## amorphous In-Ga oxide (In:Ga = 2:1), Ga atom (neighbours O at 1.82, 1.85 and 1.86 Å; H at 1.63 Å; nearest metal Ga at 3.10 Å; 1.63 Å from the defect) at an O vacancy holding two H (charge 0; as two H on metals; the missing O was bonded to 2 In and 2 Ga; nearest metals Ga at 2.0 Å, Ga at 2.0 Å, In at 2.6 Å, In at 2.6 Å and Ga at 3.5 Å)
LAK ΔSCF on r²SCAN geometries results
remark: not checked against measurements; a learned potential made the glass
Ga 2p BE shift vs. mean Ga BE of the defect-free film: 0.37 eV

## bare monoclinic ZrO2(-111), N atom (bonded to N) of intact adsorbed N2O, coverage 0.75 per nm²
r²SCAN ΔSCF on r²SCAN+rVV10 geometries results
remark: not checked against measurements; less sure, as electrons probably drifted into a level that the hole pulls down
chemical shift ΔE<sub>b</sub> of the nitrogen 1s binding energy relative to nitrogen bonded to nitrogen in N<sub>2</sub>O vapour: -1.22 eV
core-hole relaxation part of ΔE<sub>B</sub>(N 1s) w.r.t. N bound to a neighbouring N in gas-phase N<sub>2</sub>O: -2.08 eV

## sapphire (Al<sub>2</sub>O<sub>3</sub>), lanthanum–fluorine defect pair (La<sub>Al</sub>–F<sub>O</sub>), charge +1, atom: Al with 5 O at 1.80 to 1.95 Å and 1 F at 2.00 Å, 2.0 Å from the defect
r²SCAN ΔSCF results
remark: such values missed their lab check, which had only other elements
change in aluminum 2p binding energy from its perfect-crystal value: 0.74 eV
Al 2p BE shift due to initial-state effects, relative to the perfect lattice: 0.71 eV
final-state contribution to the Al 2p core-level shift relative to the perfect crystal: 0.03 eV

## alpha-GaN, vacancy–beryllium defect pair (V<sub>N</sub>–Be<sub>Ga</sub>), charge +2, Cs symmetry, local vibrational mode: the 5th highest of 5, in a phonon gap
DFT (r2SCAN) results
remark: its lab check passed, but had no case like this
vibrational frequency in the harmonic approximation: 450 cm-1
harmonic LVM frequency for ¹⁵N instead of ¹⁴N at one nitrogen located 1.71 Å from the defect beryllium: 444 cm-1

## product complex of the gas-phase protolysis Ru(acac)3 + HI → Ru(acac)2I + Hacac, doublet; Hacac: acetylacetone (enol), acac: acetylacetonate
r²SCAN-D4//ωB97X-D3(BJ) results
remark: not checked against measurements
relative enthalpy ΔH at 298 K (isolated reactants taken as zero): -52.1 kJ mol⁻¹

## amorphous 2:1:3 indium-gallium-zinc oxide, O atom (bonded to 2 In, 1 Ga and 1 Zn at 1.88 to 2.38 Å), defect-free quenched configuration #7
DFT (r2SCAN) results
remark: such values missed their lab check; a learned potential made the glass
¹⁷O C_Q: 2.28 MHz
EFG asymmetry parameter η: 0.22

## NbSi<sub>2</sub> (P6<sub>2</sub>22), C40, tension ∥ [0001], all other σ<sub>ij</sub> = 0
DFT (r2SCAN) results
minimum phonon frequency over q-points commensurate with a small supercell at a tensile strain of 10% (excluding acoustic modes at Γ, imaginary given as negative): 3.65 THz
minimum phonon frequency over q-points commensurate with a small supercell at a tensile strain of 15% (excluding acoustic modes at Γ, imaginary given as negative): 0.50 THz

## α-cristobalite SiO2(101) with 4.9 single silanols per nm², band of the antisymmetric N-C stretch of CH3 bonded to N (mixed with the rock of CH3 bonded to N; the lower in wavenumber of 2 such; one mode per cell) at the reacting site before the step O-Hf(C5H5)(NMe2)2* → O-HfH(C5H5)(NMe2)* + MeN=CH2 (earlier: HfCp(NMe2)3 binds at O-H and loses NMe2 as HNMe2), 1.6 nm² cell
DFT (PBEsol) results
remark: not checked against measurements
IR intensity per cell with the field normal to the surface: 0.5 km/mol

## the reaction SiH3N(CH3)2* → SiH2N(CH3)2* + H* on Co/Si-terminated CoSi(100) precovered with 20.5 Co per nm², 1.17 nm² cell
rev-vdW-DF2 results
remark: this method missed its lab check on clean surfaces' barriers; a reactant or product has no intact minimum
saddle-point energy with respect to the gaseous reactant: -2.07 eV
TS energy shift, covered minus clean surface, gas-referenced: -0.09 eV

## W (Im-3m), ordered alloy with Pd on 1 of 16 W sites, neutral W15Pd cell of symmetry Pm-3m, in tension along [100], other stresses relaxed
DFT (PBEsol) results
remark: not checked against measurements; earlier instabilities weren't tested
ideal strength in tension (first peak of the true stress vs. strain curve): 21.9 GPa
engineering tensile strain at peak stress: 12.5 %
relative change in ideal tensile strength (ITS) compared with the undoped material: -26.7 %

## NH<sub>2</sub>/NH-terminated β-Si<sub>3</sub>N<sub>4</sub>(0001) (6.0 NH<sub>2</sub> nm⁻², 6.0 NH nm⁻²), band of the symmetric C-H stretch of CH3 bonded to C (one mode per cell) at the reacting site after the step N-H* + Ru(EtCp)(dmpd) → N-Ru(EtCp)* + Hdmpd (dmpd = 2,4-dimethylpentadienyl), in-plane cell area of 1.5 nm²
r²SCAN+rVV10 results
remark: the product may have lower forms
average length of the bonds undergoing the stretching vibration: 1.094 Å
longitudinal interatomic force constant (Cartesian IFC) of the bond: 29.6 eV/Å²

## pristine Ru(0001), band of the antisymmetric deformation of CH3 bonded to N (mixed with the umbrella of CH3 bonded to N; the higher in wavenumber of 2 such; 2 modes per cell) at the reacting site before the step SiMe3* → SiMe2* + Me* (earlier: SiMe3(NMe2) dissociates at its bond to NMe2), in-plane cell area of 1.0 nm²
rev-vdW-DF2 results
remark: not checked against measurements
IR intensity per cell with the field normal to the surface: 2.7 km/mol